Simulation summary

formula  space group  system  method  remark  result
orthorhombic ThClF3  Pnma  -  r2SCAN+rVV10  -  volume 16.2 Å³/atom
Hg2Zr5N4  R-3m  -  r²SCAN  -  formation energy -1.45 eV/atom
orthorhombic BaSi2P2ON6(100)  Pmn2_1  -  r²SCAN  -  surface energy 1.51 J/m2
(001) surface of silicon after addition of 1 P and 2 H and removal of 2 Si (geometry 451755)  -  -  r²SCAN  -  energy from the start -0.40 eV
CaZnOS  P63mc  -  r2SCAN+U, scaled to measurement  -  energy of Mn²⁺'s emission from r2SCAN+U 2.07 eV
cubic Ge6XeO12  I-43m  gap: HSE06  the Bethe-Salpeter equation (on r2SCAN's bands, from HSE06's gap)  -  photon energy of the first bright exciton (counted from HSE06's gap) 4.32 eV
cubic HgPb3F8  Pm-3m  -  r²SCAN  -  volume 16.4 Å³/atom
Zn-ZIF (2-Cl, 4-F, 5-F)  -  -  r2SCAN-D4  -  density 1.43 g/cm³; largest sphere that fits 10.0 Å
complex of aluminum and an adjacent fourfold-coordinated vacancy in HfO2 with Δμ(O) set to −2 eV  -  -  VASP (PBEsol, Makov-Payne)  -  depth of the first electron 1.10 eV; relaxation energy of the first electron 1.21 eV; correlation energy U 0.179 eV
BiSbS3  Pnma  -  r²SCAN  -  density 5.42 g/cm³; energy above competing phases 3 meV/atom; cohesive energy 3.10 eV/atom
cubic WSeBr  F-43m  -  r²SCAN  -  net magnetic moment 0.00 μB/atom
LaHoAl4  F-43m  -  r²SCAN  -  density 5.40 g/cm³; energy above competing phases 32 meV/atom; states at Fermi level 0.82 per eV per atom
hexagonal Ga3Nb2Hf3(10-10)  P6_3/mcm  -  r²SCAN  -  work function 4.80 eV
MoS2, doped with 10^18 cm⁻³ P, grown at 635 °C with anion share 0.65  -  -  HSE06 defect energies in mass action  an upper limit  log10 of the compensating charge per cm³ 12
rhombohedral CuZr2SbP2  R3m  -  r²SCAN  -  volume 19.8 Å³/atom
trigonal Cs2Mg2S3O12  P3  -  HSE06  -  calculated band gap 6.03 eV
monoclinic ordered ZnHf0.5Ti0.5N2  Pm  -  HSE06+D3  -  calculated band gap 2.63 eV
tetragonal Rh2Ba  I4_1/amd  -  PBEsol  -  density 8.11 g/cm³; states at Fermi level 1.39 per eV per atom
tetragonal Pd3Hf2Mg3  P4mm  -  r²SCAN  -  formation energy -0.58 eV/atom
Ba2PbUO6  P21/c  -  r²SCAN  -  volume 17.7 Å³/atom
orthorhombic Po2O7S  Pmn2_1  -  HSE06  -  calculated least direct gap 4.65 eV
trigonal KB4O6Br  P3  -  r²SCAN  -  density 1.75 g/cm³; cohesive energy 6.04 eV/atom
monoclinic Pb2TlF7  C2/m  -  r2SCAN+rVV10  -  net magnetic moment 0.00 μB/atom
K2Be3S4  Ibam  -  HSE06  -  calculated band gap 4.51 eV